Calculated properties

crystal  symmetry  method  result
Cs2KInBi2  Ibam  r2SCAN+rVV10  In 5p orbital occupancy per atom 1.9; Bi 6s orbital occupancy per atom 1.7; Bi 6s-band center vs. VBM (occupied states) -9.86 eV; Bi 6p orbital occupancy per atom 4.1; Bi 6p-band center vs. VBM (occupied states) -1.01 eV
LaAcNi2Sb2  P-3m1  r2SCAN  La 5d orbital occupancy per atom 2.1; lanthanum 5d band centre (filled states only, Fermi level at zero) -2.52 eV; La 4f orbital occupancy per atom 0.2; lanthanum 4f band centre (filled states only, Fermi level at zero) -1.63 eV; Ac 6d orbital occupancy per atom 2.2; Ac 5f orbital occupancy per atom 0.4
Cs2CuVSe4  Fddd  r2SCAN+rVV10  Cs 5p orbital occupancy per atom 6.0; Cs 5p-band center vs. VBM (occupied states) -8.23 eV; Cu 3d orbital occupancy per atom 9.6; Cu 3d-band center vs. VBM (occupied states) -2.16 eV; V 3d orbital occupancy per atom 3.8; V 3d-band center vs. VBM (occupied states) -2.33 eV
La3CoIn3Ge2  P-62m  r2SCAN  In 5s orbital occupancy per atom 1.1; indium 5s band centre (filled states only, Fermi level at zero) -5.76 eV; In 5p orbital occupancy per atom 2.0; indium 5p band centre (filled states only, Fermi level at zero) -2.79 eV; Ge 4s orbital occupancy per atom 1.3; germanium 4s band centre (filled states only, Fermi level at zero) -8.40 eV
Ta4Mo2Ga3C3  C2/c  r2SCAN  Ga 4p orbital occupancy per atom 2.2; gallium 4p band centre (filled states only, Fermi level at zero) -3.57 eV; C 2p orbital occupancy per atom 3.2; carbon 2p band centre (filled states only, Fermi level at zero) -5.49 eV
TlLuTe2  R-3m  r2SCAN+rVV10  Tl 6s orbital occupancy per atom 1.9; Tl 6s-band center vs. VBM (occupied states) -5.62 eV; Tl 6p orbital occupancy per atom 1.0; Lu 5d orbital occupancy per atom 1.9; Lu 4f orbital occupancy per atom 14; Lu 4f-band center vs. VBM (occupied states) -5.94 eV
EuPt2Si2  P4/nmm  r2SCAN  Eu 5d orbital occupancy per atom 2.0; europium 5d band centre (filled states only, Fermi level at zero) -3.55 eV; Eu 4f orbital occupancy per atom 6.7; europium 4f band centre (filled states only, Fermi level at zero) -0.35 eV; Pt 5d orbital occupancy per atom 8.9; platinum 5d band centre (filled states only, Fermi level at zero) -4.29 eV
Ba2InAsTe5  Cmc2_1  r2SCAN+rVV10  Te 5p orbital occupancy per atom 4.7; Te 5p-band center vs. VBM (occupied states) -1.70 eV
Tm2Cu2In  P4/mbm  r2SCAN  In 5p orbital occupancy per atom 2.6; indium 5p band centre (filled states only, Fermi level at zero) -2.30 eV
Ba4RhAu  C2/c  r2SCAN+rVV10  Ba 5p orbital occupancy per atom 6.0; barium 5p band centre (filled states only, Fermi level at zero) -14.17 eV; Rh 4d orbital occupancy per atom 9.1; rhodium 4d band centre (filled states only, Fermi level at zero) -1.91 eV; Au 5d orbital occupancy per atom 9.8; gold 5d band centre (filled states only, Fermi level at zero) -4.85 eV
La6FeAl2  P-62m  r2SCAN  La 5d orbital occupancy per atom 2.3; lanthanum 5d band centre (filled states only, Fermi level at zero) -1.22 eV; La 4f orbital occupancy per atom 0.1; lanthanum 4f band centre (filled states only, Fermi level at zero) -0.79 eV; Fe 3d orbital occupancy per atom 6.6; iron 3d band centre (filled states only, Fermi level at zero) -2.46 eV
Ba2Ag3InSn4  P-4m2  r2SCAN  Ba 5p orbital occupancy per atom 6.0; barium 5p band centre (filled states only, Fermi level at zero) -13.82 eV; Ag 4d orbital occupancy per atom 9.8; silver 4d band centre (filled states only, Fermi level at zero) -4.99 eV; In 5s orbital occupancy per atom 1.2; indium 5s band centre (filled states only, Fermi level at zero) -6.01 eV
LaTi4N6  Cmcm  r2SCAN  La 5d orbital occupancy per atom 1.4; lanthanum 5d band centre (filled states only, Fermi level at zero) -4.10 eV; La 4f orbital occupancy per atom 0.3; lanthanum 4f band centre (filled states only, Fermi level at zero) -3.11 eV; Ti 3d orbital occupancy per atom 2.2; titanium 3d band centre (filled states only, Fermi level at zero) -4.24 eV
Ti4Fe2Si5  Ibam  r2SCAN  Ti 3d orbital occupancy per atom 3.1; titanium 3d band centre (filled states only, Fermi level at zero) -1.97 eV; Fe 3d orbital occupancy per atom 6.8; iron 3d band centre (filled states only, Fermi level at zero) -2.94 eV; Si 3p orbital occupancy per atom 3.0; silicon 3p band centre (filled states only, Fermi level at zero) -3.86 eV
Sc5Mg2Rh2Pt  P4/mbm  r2SCAN  Sc 3d orbital occupancy per atom 1.9; scandium 3d band centre (filled states only, Fermi level at zero) -1.95 eV; Rh 4d orbital occupancy per atom 8.5; rhodium 4d band centre (filled states only, Fermi level at zero) -2.79 eV; Pt 5d orbital occupancy per atom 9.0; platinum 5d band centre (filled states only, Fermi level at zero) -3.82 eV
ScZrCo10  Pmmm  r2SCAN  Sc 3d orbital occupancy per atom 1.9; scandium 3d band centre (filled states only, Fermi level at zero) -2.39 eV; Zr 4d orbital occupancy per atom 3.1; zirconium 4d band centre (filled states only, Fermi level at zero) -2.76 eV; Co 3d orbital occupancy per atom 7.8; cobalt 3d band centre (filled states only, Fermi level at zero) -2.89 eV
Mg4Pt2GaSi  P-6m2  r2SCAN  Si 3p orbital occupancy per atom 3.6; silicon 3p band centre (filled states only, Fermi level at zero) -3.78 eV
LaY5Al3  P-62m  r2SCAN  Al 3p orbital occupancy per atom 2.5; aluminum 3p band centre (filled states only, Fermi level at zero) -1.47 eV
Ta5Nb2Pt  C2/m  r2SCAN  Ta 5d orbital occupancy per atom 4.0; tantalum 5d band centre (filled states only, Fermi level at zero) -1.92 eV; Nb 4d orbital occupancy per atom 4.3; niobium 4d band centre (filled states only, Fermi level at zero) -1.91 eV; Pt 5d orbital occupancy per atom 8.8; platinum 5d band centre (filled states only, Fermi level at zero) -4.11 eV
HfFe2Pd8  C2/m  r2SCAN  Hf 5d orbital occupancy per atom 2.7; hafnium 5d band centre (filled states only, Fermi level at zero) -3.29 eV; Fe 3d orbital occupancy per atom 6.4; iron 3d band centre (filled states only, Fermi level at zero) -3.86 eV; Pd 4d orbital occupancy per atom 9.3; palladium 4d band centre (filled states only, Fermi level at zero) -3.11 eV
Hf4SiAs  P4/mcc  r2SCAN  As 4p orbital occupancy per atom 3.6; arsenic 4p band centre (filled states only, Fermi level at zero) -4.79 eV
FeRh6Pt5  Immm  r2SCAN  Fe 3d orbital occupancy per atom 6.4; iron 3d band centre (filled states only, Fermi level at zero) -3.74 eV; Rh 4d orbital occupancy per atom 8.2; rhodium 4d band centre (filled states only, Fermi level at zero) -2.79 eV; Pt 5d orbital occupancy per atom 8.9; platinum 5d band centre (filled states only, Fermi level at zero) -3.84 eV
Ba6SbPo2I3  C2/m  r2SCAN+rVV10  Ba 5p orbital occupancy per atom 6.0; barium 5p band centre (filled states only, Fermi level at zero) -15.05 eV; Sb 5s orbital occupancy per atom 1.8; antimony 5s band centre (filled states only, Fermi level at zero) -8.97 eV; Sb 5p orbital occupancy per atom 5.0; antimony 5p band centre (filled states only, Fermi level at zero) -2.14 eV
Ti3MoAl  Cmcm  r2SCAN  Ti 3d orbital occupancy per atom 2.9; titanium 3d band centre (filled states only, Fermi level at zero) -1.33 eV; Mo 4d orbital occupancy per atom 5.6; molybdenum 4d band centre (filled states only, Fermi level at zero) -1.68 eV; Al 3p orbital occupancy per atom 2.6; aluminum 3p band centre (filled states only, Fermi level at zero) -2.50 eV
ScAuGa5  P4/mmm  r2SCAN  Sc 3d orbital occupancy per atom 2.1; scandium 3d band centre (filled states only, Fermi level at zero) -2.61 eV; Au 5d orbital occupancy per atom 9.4; gold 5d band centre (filled states only, Fermi level at zero) -6.31 eV; Ga 4s orbital occupancy per atom 1.2; gallium 4s band centre (filled states only, Fermi level at zero) -6.61 eV
C12H15ClO3S  C2  r2SCAN+rVV10  C 2p orbital occupancy per atom 2.8; C 2p-band center vs. VBM (occupied states) -4.90 eV; H 1s orbital occupancy per atom 0.7; H 1s-band center vs. VBM (occupied states) -5.45 eV; O 2p orbital occupancy per atom 4.6; O 2p-band center vs. VBM (occupied states) -3.44 eV
ErMnSi  Pnma  r2SCAN  Er 5d orbital occupancy per atom 2.3; erbium 5d band centre (filled states only, Fermi level at zero) -2.39 eV; Mn 3d orbital occupancy per atom 5.6; manganese 3d band centre (filled states only, Fermi level at zero) -2.98 eV; Si 3p orbital occupancy per atom 3.4; silicon 3p band centre (filled states only, Fermi level at zero) -2.77 eV
Ca2Te3O8  C2/c  r2SCAN  Te 5s orbital occupancy per atom 1.3; Te 5s-band center vs. VBM (occupied states) -7.84 eV; Te 5p orbital occupancy per atom 1.9; Te 5p-band center vs. VBM (occupied states) -3.73 eV; O 2p orbital occupancy per atom 5.1; O 2p-band center vs. VBM (occupied states) -2.12 eV
Ba2Pt2Zn  Fdd2  r2SCAN  Ba 5p orbital occupancy per atom 6.0; barium 5p band centre (filled states only, Fermi level at zero) -13.99 eV; Pt 5d orbital occupancy per atom 9.4; platinum 5d band centre (filled states only, Fermi level at zero) -3.01 eV; Zn 3d orbital occupancy per atom 10; zinc 3d band centre (filled states only, Fermi level at zero) -7.35 eV
LaMgB3O7  Cmme  r2SCAN  O 2p orbital occupancy per atom 4.9; O 2p-band center vs. VBM (occupied states) -2.80 eV
V4Ge2C  Pbam  r2SCAN  V 3d orbital occupancy per atom 4.0; vanadium 3d band centre (filled states only, Fermi level at zero) -2.08 eV; Ge 4s orbital occupancy per atom 1.4; germanium 4s band centre (filled states only, Fermi level at zero) -9.40 eV; Ge 4p orbital occupancy per atom 3.0; germanium 4p band centre (filled states only, Fermi level at zero) -3.64 eV
HfPt2Cu  Pmmn  r2SCAN  Hf 5d orbital occupancy per atom 3.0; hafnium 5d band centre (filled states only, Fermi level at zero) -3.37 eV; Pt 5d orbital occupancy per atom 9.0; platinum 5d band centre (filled states only, Fermi level at zero) -3.70 eV; Cu 3d orbital occupancy per atom 9.7; copper 3d band centre (filled states only, Fermi level at zero) -2.91 eV